compound  symmetry  system  method  remark  result
tantalum mononitride  Fm-3m  random distribution of O on the N sublattice, concentration 6% on the nitrogen sublattice, 2.9 per 100 sites overall  LDA on PBEsol geometries  the perfect host distorts too  density of states at the Fermi level 0.34 states/(eV atom)
titanium disilicide  Fddd  free-standing [100] nanowire (d = 0.47 nm), a shortest and c longest, Ti2Si4 per period, 6 atoms in total  PBEsol on rescaled r2SCAN geometries  partly reconstructed from the ideal cut; another spin state competes  density of states at the Fermi level 0.727 states/(eV atom)
nickel monoaluminide  Pm-3m  unsupported 1.07-nm-thick nanosheet with (111) faces, made, thickness 13 atomic layers, two Al-terminated surfaces, plus an ordered top-side O adlayer, areal density 7.1 at./nm²  RPBE on rescaled r2SCAN geometries  -  DOS(EF) normalised by the number of atoms in the conductor 0.276 states/(eV atom)
Al5Mo  R-3c  randomly distributed Al vacancies, concentration 8% on the aluminum sublattice, 6.2 per 100 sites overall  PBEsol  many defects may have changed form on relaxing  density of states at the Fermi level 0.35 states/(eV atom)
titanium mononitride  Fm-3m  unsupported 2.99-nm-thick nanosheet with (110) faces, made, 20-atomic-layer-thick film  RPBE on rescaled r2SCAN geometries  -  density of states at the Fermi level 0.451 states/(eV atom)
tungsten disilicide  I4/mmm  unsupported 1.82-nm-thick nanosheet with (110) faces, made, 8-atomic-layer-thick film  r2SCAN  -  density of states at the Fermi level 0.385 states/(eV atom)
ruthenium aluminide  Pm-3m  unsupported 0.78-nm-thick nanosheet with (111) faces, made, thickness 9 atomic layers, two Al-terminated surfaces, plus an ordered top-side H adlayer, areal density 6.5 at./nm²  r2SCAN  -  DOS(EF) normalised by the number of atoms in the conductor 0.498 states/(eV atom)
ditantalum nitride  P-3m1  random distribution of Mo on the Ta sublattice, concentration 18% on the tantalum sublattice, 12.1 per 100 sites overall  LDA on PBEsol geometries  a cell changed shape, which a film might not allow  density of states at the Fermi level 0.46 states/(eV atom)
cobalt aluminide  Pm-3m  unsupported 3.02-nm-thick nanosheet with (111) faces, made, 37-atomic-layer slab with two Al-terminated surfaces  r2SCAN on rescaled PBEsol geometries  -  density of states at the Fermi level 0.337 states/(eV atom)
ruthenium monosilicide  Pm-3m  unsupported 0.62-nm-thick nanosheet with (110) faces, made, 3-atomic-layer-thick film  r2SCAN  -  density of states at the Fermi level 0.443 states/(eV atom)
amorphous Cu80P20  -  melt-quenched  r2SCAN on PBEsol geometries  a learned potential made the glass  N(EF) 0.26 states/(eV atom)
Al3Sc  Pm-3m  free-standing 3.06 nm thick (100) film, 15 atomic layers, both faces Al-terminated  RPBE on rescaled r2SCAN geometries  -  density of states at the Fermi level 0.313 states/(eV atom)
osmium  P6_3/mmc  unsupported 0.86-nm-thick nanosheet with (0001) faces, made, 4-atomic-layer-thick film  r2SCAN  -  density of states at the Fermi level 0.716 states/(eV atom)
cobalt disilicide  Fm-3m  unsupported 3.01-nm-thick nanosheet with (110) faces, made, 16-atomic-layer-thick film  PBEsol on rescaled r2SCAN geometries  -  density of states at the Fermi level 0.387 states/(eV atom)
zirconium mononitride  Fm-3m  random distribution of H on the N sublattice, concentration 6% on the nitrogen sublattice, 2.9 per 100 sites overall  PBEsol  -  density of states at the Fermi level 0.34 states/(eV atom)
cobalt  P6_3/mmc  unsupported 1.39-nm-thick nanosheet with (0001) faces, made, 7-atomic-layer-thick film  r2SCAN on rescaled PBEsol geometries  -  density of states at the Fermi level 0.798 states/(eV atom)